DFT results

Q: What does ωB97M-V//ωB97X-D3(BJ) give for the gas-phase abstraction Rh(MeCp)(chd) + O → Rh(cyclo[C(CH2)CHCHCHCH])(chd) + OH (chd: 1,3-cyclohexadiene)?
A: The Eckart tunneling coefficient of the highest-lying transition state at 100 °C is 1, the Eckart tunneling coefficient of the highest-lying transition state at 200 °C is 1, the Eckart tunneling coefficient of the highest-lying transition state at 300 °C is 1 and the Eckart tunneling coefficient of the highest-lying transition state at 400 °C is 1.